We ran r²SCAN on an O atom (bonded to 2 Ga and 1 Zn; 2.99 Å from the defect) at an O vacancy holding one H (charge +1; as H on metal; the missing O was bonded to 2 Ga and 1 Zn; nearest metals Ga at 1.8 Å, Ga at 2.1 Å, Ga at 3.2 Å, Zn at 3.4 Å and Zn at 3.4 Å) in amorphous In-Ga-Zn-O (In:Ga:Zn = 1:1:2) (remark: not checked against measurements; a learned potential made the glass; includes a lasting rearrangement of the glass; without the cell's charged background, about 0.2 eV higher per unit of positive charge; with the core hole its sign may differ) and found that its O 1s binding energy shift in the initial-state approximation, relative to the O mean in the pristine film is 0.69 eV and its O 1s binding energy shift in the initial-state approximation, relative to the same atom without the defect is 0.18 eV.
We ran scalar-relativistic ωB97M-V on an isolated pair of neutral B and Pt atoms (lowest electronic state found, spin-unrestricted) (remark: unlike r2SCAN's) and found that its difference between the numbers of majority- and minority-spin electrons at 0.2 Å is 1 and its difference between the numbers of majority- and minority-spin electrons at 0.25 Å is 1.